Computed values

formula & symmetry & functional & remark & formation energy from the elements [eV per atom] \\
\hline
tetragonal Ge3 W2 & I4/mmm, #139 & LDA & - & 0.13 \\
trigonal C2 Si1 Ta1 & P3m1, #156 & MS2 & doubtful: it includes the strain energy of another functional's geometry & 0.16 \\
hexagonal Cu1 Li2 Sb1 & P6₃/mmc, #194 & LDA & - & -0.44 \\
orthorhombic Ge1 Mo1 Si1 & Fdd2, #43 & PET-OMat-S (machine-learned potential) & - & -0.20 \\